{"formula": "CaZnF4", "sg": "I41/a", "xc": "HSE06@PBE", "calculated VBM–CBM gap [eV]": 7.7}